{"compound": "Ti3Fe2In", "space_group": "P4/mmm, No. 123", "method": "r2SCAN", "plasma frequency ωp [eV]": 3.85, "√⟨v_F²⟩ [×10⁵ m/s]": 4.06, "product of electrical resistivity ρ and carrier mean free path λ [×10⁻¹⁶ Ω m²]": 15.3, "lowest free-carrier plasma energy [eV]": 3.16, "largest principal plasma frequency [eV]": 4.15, "ρλ product along the best axis [×10⁻¹⁶ Ω m²]": 13.3}
{"compound": "Ca2PaH8", "space_group": "Immm, No. 71", "method": "r2SCAN", "plasma frequency ωp [eV]": 0.79, "√⟨v_F²⟩ [×10⁵ m/s]": 1.18, "product of electrical resistivity ρ and carrier mean free path λ [×10⁻¹⁶ Ω m²]": 138, "lowest free-carrier plasma energy [eV]": 0.24, "largest principal plasma frequency [eV]": 1.06, "ρλ product along the best axis [×10⁻¹⁶ Ω m²]": 66.1}
{"compound": "Ba2AgSn", "space_group": "P2_1/m, No. 11", "method": "r2SCAN", "plasma frequency ωp [eV]": 2.04, "√⟨v_F²⟩ [×10⁵ m/s]": 3.08, "product of electrical resistivity ρ and carrier mean free path λ [×10⁻¹⁶ Ω m²]": 38.9, "lowest free-carrier plasma energy [eV]": 1.52, "largest principal plasma frequency [eV]": 2.74, "ρλ product along the best axis [×10⁻¹⁶ Ω m²]": 21.6}
{"compound": "YIr2Ga2", "space_group": "I4/mmm, No. 139", "method": "r2SCAN", "plasma frequency ωp [eV]": 4.82, "√⟨v_F²⟩ [×10⁵ m/s]": 6.52, "product of electrical resistivity ρ and carrier mean free path λ [×10⁻¹⁶ Ω m²]": 14.5, "lowest free-carrier plasma energy [eV]": 4.14, "largest principal plasma frequency [eV]": 5.96, "ρλ product along the best axis [×10⁻¹⁶ Ω m²]": 10.0}